Computed values

MoMn4Ru (#216)
functional: r2SCAN
4d-projected electron count per Mo site in the occupied bands: 5.4
occupied Mo 4d band centre relative to E_F: -2.33 eV
3d-projected electron count per Mn site in the occupied bands: 5.7
occupied Mn 3d band centre relative to E_F: -3.04 eV
4d-projected electron count per Ru site in the occupied bands: 7.4
occupied Ru 4d band centre relative to E_F: -2.64 eV

La3Pd5Al6 (Pmmn)
functional: r2SCAN
3p-projected electron count per Al site in the occupied bands: 2.1
occupied Al 3p band centre relative to E_F: -2.87 eV